Simulation summary

Ru(0001) slab with an ordered (2×2) overlayer of O adatoms in threefold hcp positions (¼ monolayer), surface Ru atom (bonded to O and 9 Ru, and to Ru of the adsorbate; 1.1 Å below the adsorbate-free surface's top heavy atom; one of 2 alike) beside intact adsorbed (benzene)(1,3-cyclohexadiene)ruthenium, surface coverage 0.99 nm⁻² by r2SCAN+rVV10 (remark: partly dissociated, with a bond stretched by over 18%; at best metastable, as a reacted form is lower) => r(Ru-O) 2.02 Å, shortest Ru-Ru bond distance 2.56 Å, longest Ru–Ru bond 2.86 Å, Ru–Ru bond length to the adsorbate 2.94 Å